Simulation summary

DFT (r2SCAN) run on ZrTiPd (P4/mmm, #123) finished: density of states within about 0.4 eV of the Fermi level = 0.727 states/eV per atom
SevenNet-0+D3(BJ) (machine-learned potential) run on LaTlI (P-3m1, #164) finished: energy of formation = -1.06 eV per atom
hybrid DFT (HSE06) run on CaLa2Zn (P4/mmm), neutral La interstitial, 32-atom cell, from the pure elements (remark: doubtful: it includes the strain energy of another functional's geometry) finished: defect formation energy = 1.98 eV
SevenNet-l3i5 (machine-learned potential) run on Rh7Co2 (P-31m) (remark: not the ground state) finished: elastic constant C44 = 91.11 GPa, Poisson's ratio (Hill average) = 0.303, longitudinal speed of sound in a polycrystal = 5.489 km/s, transverse speed of sound in a polycrystal = 2.919 km/s, elastic Debye temperature = 407.0 K
DFT (LDA) run on IrNi5 (P-62m), (10-10) surface, 3.8 Å film (remark: doubtful: it includes the strain energy of another functional's geometry) finished: surface energy = 3.07 J/m²
vdW-DF3-opt1 run on MgPt6Pd (Fm-3m, #225), lithium on the magnesium site, substituted fraction x = 1/4 finished: density of states within about 0.4 eV of the Fermi level = 1.007 states/eV per atom
DFT (PBEsol) run on Mg3Ga (Pm-3m, #221), (1 1 1) face, 12.5 Å thick finished: surface energy = 0.63 J/m²
rSCAN run on BaCu2O2 (I41/amd, #141) (remark: doubtful: it includes the strain energy of another functional's geometry) finished: energy of formation = -1.52 eV per atom